Simulation summary

crystal, space group, case, theory, remark, result
Ba2HfMoO6, Fm-3m, "Cs dopant on a Ba site (CsBa), 1 out of 8", PBEsol+DMFT, -, largest lasting moment of a d shell in the paramagnet 1.379 μB; largest instantaneous moment of a d shell 1.961 μB
CdZnO2, P2, "In substituting for Cd (site 2 of 2), 1 in 6", LDA, -, substitution energy -0.68 eV
Ca2PtO4, Cmmm, "neutral O vacancy defect (VO) (5-fold site), 28 atoms per supercell", r2SCAN, -, calculated widest gap near the Fermi level 1.641 eV; calculated gap between filled and empty levels 1.641 eV
MgHf4InC2, P-6m2, -, vdW-DF3-opt2, -, density of states within about 0.4 eV of the Fermi level 0.479 states/eV per atom
Nb2TiVO8(100) surface, Cmmm, film thickness 9.9 Å, HSE06, -, work function 4.46 eV
SrMgAl4, P-3m1, "Ag dopant on a Mg site (AgMg), 1 out of 9", r²SCAN+rVV10, doubtful, density of states within about 0.4 eV of the Fermi level 0.456 states/eV per atom
Sr2SnO4, Cmce, "(110) surface, 10.4 Å film", WC, -, surface energy 1.29 J/m2
Ti3AuC, Cmcm, "Si dopant on a C site (SiC), 1 out of 6", r2SCAN, -, density of states within about 0.4 eV of the Fermi level 0.731 states/eV per atom
Co4Pt3Ni, Immm, "(010) surface, 7.5 Å film", PBEsol+DMFT, -, largest lasting moment of a d shell in the paramagnet 1.656 μB; largest instantaneous moment of a d shell 1.911 μB
RbZnI3, C2/m, "(001) surface, 11.7 Å film", HSE06, -, calculated smallest direct gap 4.458 eV
Cs2VBr6, Fm-3m, "In dopant on a vanadium site (In_V), 1 out of 4", HSE06, doubtful, calculated widest gap near the Fermi level 1.249 eV
Fe2CoB2, P4/mbm, "(101) surface, 7.6 Å film", PBEsol, -, mean distance to the nearest neighbour 1.972 Å; distance between the film's outermost nuclei 6.825 Å; shortest distance between two atoms 1.787 Å
NbMnAs(10-10) surface, P-62m, film thickness 16.7 Å, PBEsol+DMFT, not the ground state, largest lasting moment of a d shell in the paramagnet 3.081 μB; largest instantaneous moment of a d shell 3.329 μB
CoNi4Si10(100) surface, I4/m, film thickness 8.5 Å, OFR2, -, work function 4.74 eV
PdCu2In, P4/mmm, "neutral Cu-on-Pd antisite (CuPd), 32 atoms per supercell", LDA, -, density of states within about 0.4 eV of the Fermi level 0.371 states/eV per atom
VH4O2Cl2, C2/m, "neutral Cl interstitial, 45-atom cell, from the pure elements", r²SCAN+D3(BJ)-ATM, not the ground state, formation energy -0.62 eV
AgCuS6, P-1, "neutral Ag-on-Cu antisite, 32-atom cell, from the pure elements", LDA, doubtful: it includes the strain energy of another functional's geometry, formation energy 0.28 eV
CrPS4, C2/m, -, r2SCAN, -, net magnetic moment 0.50 μB/atom
MgLaRhGe2, I-4m2, -, PET-OMat-S (machine-learned potential), without LO-TO splitting, highest zone-center phonon frequency 295 cm-1
Bi2Sb4SeTe8, P3m1, "neutral Bi vacancy defect (VBi) (site 1 of 2), 45 atoms per supercell, pure elements as reference", r²SCAN+D3(BJ), -, formation energy 2.30 eV
HfIrGe, P63mc, -, r2SCAN, -, lattice constant a 4.249 Å; lattice constant c 6.588 Å; density 14.29 g/cm³; mean distance to the nearest neighbour 2.597 Å; shortest distance between two atoms 2.531 Å
Ta2Si, I4/mcm, "Ag dopant on a Ta site (AgTa), 1 out of 16", PBEsol, -, density of states within about 0.4 eV of the Fermi level 0.559 states/eV per atom
chalcopyrite ZnGeP2, -, "Mg dopant on a Zn site (MgZn), 1 out of 8", r2SCAN, -, lattice constant a 5.482 Å; lattice constant c 10.74 Å; mean distance from the doped site to its 4 nearest neighbours 2.470 Å; change in volume per atom 1.352 %
Pt3Ga, -, "slab model of the (101) surface, approximately 9 Å thick, with Ni on the outermost Pt sites", HSE06, doubtful, work function 4.67 eV
ilmenite-type ZnTiO3, R-3, "Pd dopant on a Ti site (PdTi), 1 out of 8", HSE06, -, lattice constant a 5.074 Å; lattice constant c 13.93 Å; mean distance from the doped site to its 6 nearest neighbours 1.993 Å; change in volume per atom 0.367 %
Mg2AgAlS4, I-42m, "Ca substituting for Mg, 1 in 16", HSEsol, -, calculated widest gap near the Fermi level 3.477 eV; calculated gap between filled and empty levels 3.477 eV
Sc3GeS2, P-3m1, -, PBEsol, -, bulk modulus 95 GPa
Ag5Cu4, P31m, "(10-10) surface, 16.5 Å film", HSE06, -, work function 4.09 eV
VRuRhZn, F-43m, -, MACE-MPA-0 (machine-learned potential), -, formation energy -0.34 eV/atom
Ca5PdGa2, Fmmm, "Cd substituting for Ga, 1 in 8", PBEsol, -, density of states within about 0.4 eV of the Fermi level 0.765 states/eV per atom
In5SnSbAs2Te, P1, -, SOGGA11-X, doubtful: it includes the strain energy of another functional's geometry, energy of mixing from In5SnSb3Te and In5SnAs3Te in the P1 structure 4.438 meV/atom
Ba2AuCu, -, "(11-20) film, about 9 Å thick, with Hg for the outermost Au", HSE06, -, calculated band gap 0.00 eV